When ZnK4P2 (space group R-3m) is calculated with r2SCAN+rVV10 with independent particles and HSE06's gap, at long wavelengths, the long-wavelength birefringence in the independent-particle approximation is 0.468 and the long-wavelength refractive index (IPA) is 2.19.
When B2S3 (space group P6_3/m) is calculated with r2SCAN+rVV10 with independent particles and HSE06's gap, at long wavelengths, the long-wavelength birefringence in the independent-particle approximation is 0.623 and the long-wavelength refractive index (IPA) is 2.19.
When Ca2NBr (space group R-3m) is calculated with r2SCAN with independent particles and HSE06's gap, at long wavelengths, the long-wavelength birefringence in the independent-particle approximation is 0.030 and the long-wavelength refractive index (IPA) is 2.09.
When Nb3Se5Br7 (space group P2_1/m) is calculated with r2SCAN+rVV10 with independent particles and HSE06's gap, at long wavelengths, the long-wavelength birefringence in the independent-particle approximation is 0.188 and the long-wavelength refractive index (IPA) is 2.56.
When TiIn2OF4 (space group Pnma) is calculated with r2SCAN+rVV10 with independent particles and HSE06's gap, at long wavelengths, the long-wavelength birefringence in the independent-particle approximation is 0.258 and the long-wavelength refractive index (IPA) is 2.17.
When Cs3NbO8 (space group I-42m) is calculated with r2SCAN with independent particles and HSE06's gap, at long wavelengths, the long-wavelength birefringence in the independent-particle approximation is 0.066 and the long-wavelength refractive index (IPA) is 1.73.
When CaAsS3 (space group P2_1/c) is calculated with r2SCAN with independent particles and HSE06's gap, at long wavelengths, the long-wavelength birefringence in the independent-particle approximation is 0.059 and the long-wavelength refractive index (IPA) is 2.39.
We ran r2SCAN+rVV10 with independent particles and HSE06's gap, at long wavelengths on SrK2P6 (space group P6/mmm) and found that its long-wavelength birefringence in the independent-particle approximation is 0.578 and its long-wavelength refractive index (IPA) is 2.52.